DFT results

magnesium ruthenium germanide Mg2RuGe (P63/mmc) by r²SCAN -> mean Bader charge (Mg) 1.51 e, mean Bader charge (Ru) -2.40 e, mean Bader charge (Ge) -0.62 e
ScNbAl4 (F-43m) by r²SCAN -> mean Bader charge (Sc) 1.42 e, mean Bader charge (Nb) 0.07 e, mean Bader charge (Al) -0.37 e
FrCeAuSe3 (Cmcm) by r2SCAN+rVV10 -> mean Bader charge (Fr) 0.81 e, mean Bader charge (Ce) 1.83 e, mean Bader charge (Au) -0.15 e, mean Bader charge (Se) -0.83 e
SnTe2Se6 (C2/m) by r2SCAN+rVV10 -> mean Bader charge (Sn) 1.34 e, mean Bader charge (Te) 0.89 e, mean Bader charge (Se) -0.52 e